Compound, Case, Functional, Remark, Result
tetragonal (P42/nmc) ZrO2 with Y on 6.25% of the cation sites and compensating vacancies on 1.56% of the O sites, "stress-free, one quasi-random Zr30Y2O63 cell", r²SCAN+rVV10, -, mean Born effective charge of Y 3.99 e; mean Born effective charge of Zr 5.42 e; mean Born effective charge of O -2.71 e
"tetragonal (P42/nmc) HfO2 with Y on 6.25% of the cation sites, Sc on 6.25% of the cation sites and compensating vacancies on 3.12% of the O sites", "stress-free, one quasi-random Hf28Y2Sc2O62 cell", r²SCAN+rVV10, "the tetragonal cell is distorted, and is tetragonal only on average", mean Born effective charge of Y 3.95 e; mean Born effective charge of Hf 5.18 e; mean Born effective charge of Sc 3.87 e; mean Born effective charge of O -2.59 e
polar Pca2₁ phase of HfO2 with 6.25 cat.% Y and compensating vacancies on 1.56% of O sites, "(111)-oriented film at +2% biaxial strain, single Hf30Y2O63 special quasirandom structure", r²SCAN+rVV10, -, mean Born effective charge of Y 3.95 e; mean Born effective charge of Hf 5.17 e; mean Born effective charge of O -2.59 e
"polar orthorhombic (space group No. 29) HfO2 with Y on 6.25% of cation sites, compensating V_O on 1.56% and uncompensated V_O on 3.12% of O sites", "zero pressure, one Hf30Y2O61 SQS", r²SCAN+rVV10, an electronic state is unsure, mean Born effective charge of Y 4.11 e; mean Born effective charge of Hf 5.08 e; mean Born effective charge of O -2.63 e
tetragonal P42/nmc ZrO2 with Y substituting 6.25% of the cation sites and charge-compensating vacancies on 1.56% of the O sites, "in-plane lattice fixed to the polar phase's (111) plane at -2% biaxial strain, most stable orientation of this phase, one Zr30Y2O63 special quasirandom structure", r²SCAN+rVV10, -, mean Born effective charge of Y 4.00 e; mean Born effective charge of Zr 5.41 e; mean Born effective charge of O -2.70 e
"Y-doped m-Hf0.25Zr0.75O2 (P21/c), 12.5 cat% Y, with 3.12% compensating O vacancies", "zero pressure, one Zr21Hf7Y4O62 SQS", r²SCAN+rVV10, -, mean Born effective charge of Y 3.94 e; mean Born effective charge of Zr 5.19 e; mean Born effective charge of Hf 5.16 e; mean Born effective charge of O -2.60 e
P42/nmc tetragonal HfO2 containing 6.25% yttrium and 6.25% tantalum on the metal sites, "in-plane lattice fixed to the polar phase's (001) plane at -2% biaxial strain, most stable orientation of this phase, one Hf28Y2Ta2O64 special quasirandom structure", r²SCAN+rVV10, "the tetragonal cell is distorted, and is tetragonal only on average", mean Born effective charge of Y 3.97 e; mean Born effective charge of Hf 5.22 e; mean Born effective charge of Ta 6.10 e; mean Born effective charge of O -2.60 e
cation-codoped polar orthorhombic Hf0.5Zr0.5O2 containing Y (12.5% of cation sites) and W (6.25% of cation sites), "zero pressure, one Hf13Zr13Y4W2O64 SQS", r²SCAN+rVV10, -, mean Born effective charge of Y 4.05 e; mean Born effective charge of Hf 5.27 e; mean Born effective charge of Zr 5.33 e; mean Born effective charge of W 6.57 e; mean Born effective charge of O -2.61 e